Computed values

Crystal  Symmetry  System  Method  Remark  Result
amorphous InGaZnO4 (cooled at 270 K/ps)  -  O atom (bonded to 1 In and 2 Ga; 3.03 Å from the defect) at interstitial H (charge +1; as a hydroxyl; nearest metals Zn at 2.4 Å, Zn at 2.6 Å, In at 2.7 Å, Ga at 3.0 Å and In at 3.0 Å)  LAK on r2SCAN geometries  such values missed their lab check; a learned potential made the glass; includes a lasting rearrangement of the glass  quadrupole coupling C_Q of ¹⁷O 4.90 MHz
surface reaction CCHCCHC_ads → CCHC_ads + CHC_ads over Ni(111)  -  -  harmonic transition-state theory on optB88-vdW//rev-vdW-DF2  the same calculation in rev-vdW-DF2 missed its lab check on barriers  log10 of the forward rate constant in s⁻¹ (200 °C) -1.6; log10 of the forward rate constant in s⁻¹ (300 °C) 1.0; log10 of the forward rate constant in s⁻¹ (400 °C) 2.9; log10 of the backward rate constant in s⁻¹ (300 °C, per site at unit coverages) 4.7
CH₂CHCH₂O adsorbed on the Rh(111) surface precovered with 5.7 × 10^14 CO/cm²  -  1.57 nm² cell  RPBE//rev-vdW-DF2  the same calculation in rev-vdW-DF2 missed its lab check on clean surfaces; the clean surface's cell may differ in width  change in adsorption energy from the clean surface (positive if weaker) -0.03 eV
(0001)-oriented β-Si₃N₄ capped with F and NH at respective areal densities of 6.0 and 6.0 per nm²  -  etch step (*N)2(*NH)SiF + CHF3(g) → (*N)2SiF2···*NH(CHF2) (CHF3 adding across the Si-N back bond (to *NH)), 1.50 nm² cell  HSE06-D3(BJ)//r2SCAN+rVV10  r2SCAN+rVV10 missed its lab check on barriers  activation barrier (from the adsorbed state) 4.01 eV; transition-state energy (relative to the separated reactants) 3.79 eV; reverse barrier 0.69 eV; overall barrier (largest rise from any state to a later one) 4.01 eV
a-InGaZnO (In:Ga:Zn = 3:1:2)  -  O atom (bonded to 4 In; 3.20 Å from the defect) at an O vacancy holding one H (charge +1; as H on metal; the missing O was bonded to 3 In and 1 Zn; nearest metals Zn at 1.7 Å, In at 2.2 Å, In at 2.5 Å, In at 2.6 Å and In at 3.4 Å)  LAK on r2SCAN geometries  such values missed their lab check; a learned potential made the glass; includes a lasting rearrangement of the glass  quadrupole coupling C_Q of ¹⁷O 1.52 MHz
aqueous binding of C₆H₄O₂²⁻ to [Ba(H₂O)₉]²⁺ yielding [Ba(C₆H₄O₂)(H₂O)₇] + 2 H₂O  -  ligand, in any protonation state: catecholate  PBE0-D3(BJ)/SMD//B3LYP-D4 with 12 explicit outer waters  the same calculation in ωB97M-V/SMD missed its lab check; the method's mean absolute error on like measurements is 2.2 log units  log10 of the binding constant at 25 °C 7.2
Ru (0001), bare  -  reaction RuO4 → RuO3* + O* at a full inhibitor layer of 2,2,6,6-tetramethyl-3,5-heptanedione (enol) (bound by Hthd → C11H19O2* + ½ H2; 1.9 per nm²), 1.57 nm² cell, gas at 10 Pa  transition-state theory on optB88-vdW//r2SCAN+rVV10  not checked against measurements; from a constrained structure, not a true saddle; other bonds change too; the adsorbed precursor is ionized, so this holds only at about one per cell; the inhibitors move aside, over an unknown barrier; the top may be a constrained point on the way into the layer; with estimated vibrations  log10 of the net rate per site in s⁻¹, ignoring competing reactions (150 °C) 4.3; log10 of the net rate per site in s⁻¹, ignoring competing reactions (250 °C) 4.3; log10 of the net rate per site in s⁻¹, ignoring competing reactions (350 °C) 4.2
HfO₂  No. 29  oxygen divacancy, in its lowest form at each charge  r2SCAN meta-GGA  the pair may not be bound; not checked against measurements  lowest principal value of the elastic dipole (positive if it expands the crystal) (charge +4, Fermi level at the valence band top) -5.1 eV; middle principal value of the elastic dipole (positive if it expands the crystal) (charge +4, Fermi level at the valence band top) -0.4 eV; highest principal value of the elastic dipole (positive if it expands the crystal) (charge +4, Fermi level at the valence band top) 7.1 eV
the gas-phase reaction Cu(nacnac)(NH3) → Cu(nacnac) + NH3  -  nacnac: N,N'-dimethyl-2,4-pentanediiminato  PBE0-D3(BJ)  -  Cu-N distance to the leaving ligand in the reactant 2.006 Å; total Wiberg-Mayer bond order to the leaving ligand 0.28; relaxed force constant of the bond that breaks 95 N/m; Bader charge on the leaving ligand in the reactant 0.10 e; electronic dissociation energy to unrelaxed fragments 100 kJ/mol
solid Co(C15H21Si) (C15H21Si has SMILES CC1=C(C)C(C[Si](C)(C)c2ccc[cH-]2)=C1C)  -  molecular crystal, space group P-1, 4 formula units per primitive cell  rev-vdW-DF2  -  density 1.343 g/cm³
wurtzite GaN alloyed with La at 8.33% of the cation sites  -  (0001) film at +3% biaxial strain, one quasi-random Ga44La4N48 cell, lowest unconstrained path found for polarization reversal in 48 formula units  DFT-LDA  not checked against measurements  switching barrier 76.8 meV per formula unit
TaSe₃  No. 11  r2SCAN structure, axes b < a < c  r2SCAN with spin–orbit coupling  without dispersion, so weakly bound layers or chains may lie too far apart; its Fermi surface is small, so slight doping could change this greatly  mean Fermi velocity 2.00 ×10⁵ m/s
HF-assisted hydrolysis of the B–F bond of [B(OH)F₂-F]⁻ in aqueous solution  -  3 further explicit waters, etchant at 1 mol/L, dissociative path  ωB97M-V/SMD//B3LYP-D4  this method missed its lab check; no saddle was found, so a constrained structure stands in for it  electronic energy of the second transition state relative to the separated reactants (B-O forms) 33.6 kJ/mol
Ir  Fm-3m  free-standing 0.67 nm thick (111) film, 3 atomic layers, with 7.8 Cl atoms/nm² adsorbed in an ordered layer on the top face, 300 K, current along [1-21]  r2SCAN meta-GGA  not checked against measurements; the adsorbed atoms are so close that they probably repel and overlap  ballistic conductance per width 14.0 G₀/nm; ballistic conductance per cross-sectional area 1.63 ×10¹⁵ S/m²; ratio to the bulk's ballistic conductance per area 0.818; ratio to the bulk's conductivity (at the same constant relaxation time) 0.624; ratio to the clean film's ballistic conductance (along the same crystal direction) 0.795
4H-SiC  -  Mg replacing Si complexed with a H interstitial defect, 4H polytype, charge 0, spin 1/2, on the quasi-cubic site of Si, about C1 symmetry, nucleus: C with 4 Si at 1.88 to 1.90 Å, 2.84 Å from the atom with the most spin  PBEsol on HSE06 geometries  -  isotropic ¹³C hyperfine coupling a 7.69 MHz; axial ¹³C hyperfine coupling b (A∥ = a + 2b) 9.53 MHz; net spin on the atom (in its Voronoi cell) 0.086 electrons
wurtzite BeO  P63mc  As on Be's site  r2SCAN meta-GGA  -  distance from the As atom to its nearest neighbour, O (charge +3) 1.69 Å; displacement of the As atom from the lattice site (charge +3) 0.03 Å; distance from the As atom to its nearest neighbour, O (charge +2) 1.83 Å; displacement of the As atom from the lattice site (charge +2) 0.06 Å; distance from the As atom to its nearest neighbour, O (charge +1) 1.92 Å; displacement of the As atom from the lattice site (charge +1) 0.05 Å
gas-phase dissociative ionization e⁻ + SiMe2(OEt) → SiMe(OEt)⁺ + CH3 + 2 e⁻  -  -  B2GP-PLYP-D3(BJ)//ωB97X-D3(BJ)  not checked against measurements  thermochemical threshold energy at 0 K 9.88 eV
elementary step SiClCH₂CHCH₂* + * → CH₂CHCH₂* + SiCl* on Si-terminated CoSi₂(111)  -  -  r2SCAN+rVV10//rev-vdW-DF2  not checked against measurements  reaction energy (each species adsorbed separately) -0.20 eV
bare cubic TaN(100), distorted  -  HfI4 adsorbed, 1.54 nm² cell  transition-state theory on r2SCAN+rVV10  not checked against measurements; a structure isn't fully relaxed; the ideal slab's distortion is peculiar to this cell  Arrhenius activation energy of molecular desorption (250 °C) 4.40 eV; log10 of the prefactor of molecular desorption in s⁻¹ (250 °C) 18.9; log10 of the rate constant of molecular desorption in s⁻¹ (150 °C) -33.6; log10 of the rate constant of molecular desorption in s⁻¹ (250 °C) -23.5; log10 of the rate constant of molecular desorption in s⁻¹ (350 °C) -16.7; log10 of the rate constant of molecular desorption in s⁻¹ (450 °C) -11.9
gaseous Si(OMe)⁺  -  singlet, cation of: methoxosilicon  ωB97X-D3(BJ)  -  Si-O distance 1.533 Å
single gas-phase pair of neutral N and Y atoms  -  lowest electronic state found  scalar-relativistic r2SCAN  -  highest occupied orbital energy (0.15 Å apart) -4.52 eV; highest occupied orbital energy (0.2 Å apart) -4.49 eV; highest occupied orbital energy (0.25 Å apart) -4.65 eV; highest occupied orbital energy (0.3 Å apart) -4.76 eV; highest occupied orbital energy (0.35 Å apart) -4.31 eV; highest occupied orbital energy (0.4 Å apart) -4.20 eV
w-BN with a 180° domain wall on (314̄0)  -  an IDB* with a kink every 3½ cells, whose step moves those kinks  r2SCAN+rVV10  this method missed its lab check  expansion across the wall 3 pm
RuAl  Pm-3m  in shear on (123) along [-1-11], other stresses relaxed  r2SCAN meta-GGA  past the first instability in r2SCAN  lowest phonon frequency (over a small supercell's wavevectors without the translations, negative if imaginary, at 21% shear strain) -1.58 THz; lowest phonon frequency (over a small supercell's wavevectors without the translations, negative if imaginary, at 24.5% shear strain) -2.90 THz
substrate-free film of 6 cation layers cut parallel to (0001) from a wurtzite-type GaN crystal (P63mc)  -  2×2 cell, with 3 × (F⁻ added on the positive face and H⁺ added on the negative face) per 35 Å² cell  r2SCAN+rVV10  not checked against measurements  polar displacement in the film's middle as a share of the bulk's (along the bulk's direction) 101 %; polar displacement of the cations relative to the anions in the film's middle (in-plane magnitude) 0.000 Å; polar displacement of the cations relative to the anions in the film's middle (toward the positive face) 0.648 Å